DFT results

| formula | space group | case | functional | remark | E_surf [J/m²] |
|---|---|---|---|---|---|
| Au6Ba2Sr (10-10) surface | P6/mmm | 21.4 Å film | WC | doubtful: it includes the strain energy of another functional's geometry | 0.75 |